Simulation summary

| Formula | Space group | Functional | Result | observed |
|---|---|---|---|---|
| intermetallic ZrAuAl | Pnma, No. 62 | r²SCAN | ρ 9.44 g/cm^3; E<sub>hull</sub> (compound itself excluded from the hull) 12 meV per atom; cohesive energy 4.92 eV per atom; D(E<sub>F</sub>) 0.44 per eV per atom | - |
| BiSb<sub>2</sub>Te<sub>3</sub> | P-3m1, No. 164 | r2SCAN+rVV10 | ρ 6.95 g/cm^3; E<sub>hull</sub> (compound itself excluded from the hull) 7 meV per atom; cohesive energy 2.77 eV per atom; D(E<sub>F</sub>) 0.01 per eV per atom | - |
| Cs<sub>16</sub>IF<sub>15</sub> | Fm-3m, No. 225 | HSEsol | ρ 5.18 g/cm^3; E<sub>hull</sub> (compound itself excluded from the hull) 127 meV per atom | - |
| zirconium carbide Zr<sub>3</sub>C<sub>2</sub> | C2/m, No. 12 | r²SCAN | ρ 6.30 g/cm^3; E<sub>hull</sub> (compound itself excluded from the hull) 53 meV per atom; cohesive energy 7.29 eV per atom; D(E<sub>F</sub>) 0.31 per eV per atom | - |
| NaZr3Te6 | P-3m1 | r2SCAN+rVV10 | ρ 5.96 g/cm^3; E<sub>hull</sub> (compound itself excluded from the hull) 2 meV per atom; cohesive energy 4.50 eV per atom; D(E<sub>F</sub>) 0.35 per eV per atom | - |
| ikunolite (Bi<sub>4</sub>S<sub>3</sub>) | - | r2SCAN+rVV10 | ρ 7.75 g/cm^3; E<sub>hull</sub> (compound itself excluded from the hull) 41 meV per atom; cohesive energy 3.03 eV per atom; D(E<sub>F</sub>) 0.12 per eV per atom | density 7.97 g/cm³ (ikunolite, natural mineral, about 8% of S replaced by Se, X-ray cell) |
| Mn6YGe6 | P6/mmm | r²SCAN | ρ 7.49 g/cm^3; E<sub>hull</sub> (compound itself excluded from the hull) 36 meV per atom; cohesive energy 3.88 eV per atom; D(E<sub>F</sub>) 0.26 per eV per atom | - |
| ReCu3Si8P12 | P1 | r²SCAN | ρ 3.74 g/cm^3; E<sub>hull</sub> (compound itself excluded from the hull) 107 meV per atom; cohesive energy 4.23 eV per atom | - |
| Ca<sub>8</sub>Mg<sub>8</sub>SbO<sub>4</sub>(AsO<sub>4</sub>)<sub>7</sub>F<sub>8</sub> | C2, No. 5 | r2SCANh | ρ 3.88 g/cm^3; E<sub>hull</sub> (compound itself excluded from the hull) 18 meV per atom | - |
| HfNbC2 | R-3m | r²SCAN | ρ 10.38 g/cm^3; E<sub>hull</sub> (compound itself excluded from the hull) -3 meV per atom; cohesive energy 7.89 eV per atom; D(E<sub>F</sub>) 0.31 per eV per atom | - |
| Hf3GeO8 | I-42m | r²SCAN | ρ 9.45 g/cm^3; E<sub>hull</sub> (compound itself excluded from the hull) 14 meV per atom; cohesive energy 7.12 eV per atom | - |
| magnesium cadmium oxide Mg<sub>2</sub>CdO<sub>3</sub> | P-3m1, No. 164 | r²SCAN | ρ 5.49 g/cm^3; E<sub>hull</sub> (compound itself excluded from the hull) 53 meV per atom; cohesive energy 4.52 eV per atom | - |
| magnesium indium fluoride MgInF<sub>5</sub> | C2/c, No. 15 | r2SCAN+rVV10 | ρ 4.29 g/cm^3; E<sub>hull</sub> (compound itself excluded from the hull) 27 meV per atom; cohesive energy 4.53 eV per atom | - |
| tetragonal PbWO<sub>4</sub> | - | r²SCAN | ρ 8.36 g/cm^3; E<sub>hull</sub> (compound itself excluded from the hull) -66 meV per atom; cohesive energy 5.78 eV per atom | density 8.46 g/cm³ (given as specific gravity) |
| TlBF<sub>4</sub> | Pnma, No. 62 | r2SCAN+rVV10 | ρ 5.47 g/cm^3; E<sub>hull</sub> (compound itself excluded from the hull) -154 meV per atom; cohesive energy 4.88 eV per atom | - |
| copper zinc aluminum fluoride Cu<sub>2</sub>ZnAlF<sub>7</sub> | Imma, No. 74 | r²SCAN | ρ 4.58 g/cm^3; E<sub>hull</sub> (compound itself excluded from the hull) 189 meV per atom; cohesive energy 4.13 eV per atom | - |